formula & case & theory & remark & result \\
\hline
reaction Al(N(CH3)2)(CH3)2* → Al(CH3)2* + N(CH3)2* on Mo(110) & - & rev-vdW-DF2 & this method missed its lab check & activation barrier from the adsorbed reactant 0.42 eV; energy of the transition state relative to the gas-phase reactant -2.02 eV \\
CCHC(CC)CHCHCC* → CCHCCHCHCC* + C2* on Ru(0001) precovered with 7.9 O atoms/nm² & 1.02 nm² cell & rev-vdW-DF2 & this method missed its lab check on clean surfaces' barriers; the layer rearranges into a higher form than its reference, and a lower one may exist & activation barrier from the adsorbed reactant 1.55 eV; reverse activation barrier from the separately adsorbed products 0.80 eV; energy of the transition state less that on the clean surface, both relative to the gas 3.32 eV \\